First-principles data

With r2SCAN+rVV10 with HSE06 band edges, we obtain for the point defect Li_Mg in alpha-Mg3Bi2 (P-3m1, trigonal) (1a (0, 0, 0), allowed μ_i giving the lowest defect ΔH_f) a ΔH_f (E_F = E_VBM + E_g/2) of 0.05 eV.
Calculations on a (110)-oriented tetragonal Ba2TiVO6 surface (I4/mmm, tetragonal) (terminated by TiVO4 over Ba2O2, from the bulk band edges) with r2SCAN+U yield a CBM depth below vacuum of 5.1 eV.
With r2SCAN, we obtain for a (100)-oriented B1 AlN surface (terminated by AlN over AlN) a Δz of surface Al (positive away from the slab center) of -0.03 angstrom and a Δz of surface N (positive away from the slab center) of 0.04 angstrom.
With r2SCAN, we obtain for a (010)-oriented triclinic CsKMo3O10 surface (P-1, triclinic) (terminated by K over O, from the bulk band edges) an ionization energy of 5.9 eV.
Calculations on the point defect V_Se in monoclinic Cu2Al2Se3S (C2, monoclinic) (2a (0, 0.73, 0), allowed μ_i giving the lowest defect ΔH_f) with r2SCAN with HSE06 band edges yield a defect formation energy ΔH_D,q (q = +2, E_F = E_V) of 1.28 eV, a defect formation energy ΔH_D,q (q = +1, E_F = E_V) of 2.72 eV, a defect formation energy ΔH_D,q (q = 0, E_F = E_V) of 2.44 eV, a defect formation energy ΔH_D,q (q = -1, E_F = E_V) of 4.15 eV, a defect formation energy ΔH_D,q (q = -2, E_F = E_V) of 6.21 eV and a defect formation energy ΔH_D,q (q = -3, E_F = E_V) of 9.59 eV.
With r2SCAN, we obtain for a (001)-oriented orthorhombic La4PtAu3 surface (Pmm2, orthorhombic) (terminated by La over Pt) a workfunction of 2.6 eV.
Calculations on the (110) surface of Co2TiSi (Fm-3m) (ending in Co2TiSi over Co2TiSi) with r2SCAN yield a workfunction of 4.4 eV.
Calculations on Bi2In4S9 (P21/m) with r2SCAN+rVV10 yield a minimum indium–sulfur bond distance d_min of 2.45 angstrom and a minimum bismuth–sulfur bond distance d_min of 2.59 angstrom.
With r2SCAN+rVV10 with HSE06 band edges, we obtain for the point defect Li_Zn in orthorhombic CsTmZnTe3 (Cmcm, orthorhombic) (growth conditions giving the lowest defect formation energy) a defect formation energy ΔH_D,q (q = +1, E_F = E_V) of 1.19 eV, a defect formation energy ΔH_D,q (q = 0, E_F = E_V) of 0.54 eV and a defect formation energy ΔH_D,q (q = -1, E_F = E_V) of 0.58 eV.
Calculations on a (001)-oriented monoclinic Sc8CoCu2 surface (C2/m, monoclinic) (terminated by Sc over Sc and Cu) with r2SCAN yield a directionally averaged tensile surface stress of 1.1 N/m.
With r2SCAN, we obtain for a (110)-oriented cubic WFe4Pt surface (F-43m, cubic) (terminated by half a layer of Fe over WFe2Pt) a directionally averaged tensile surface stress of 2.5 N/m.
Calculations on a (100)-oriented monoclinic C4H5CdN2O4P surface (P21/c, monoclinic) (terminated by H (out of CHN) over CN (out of CHN) and C2H2, from the bulk band edges) with r2SCAN+rVV10 yield an ionization energy of 6.0 eV.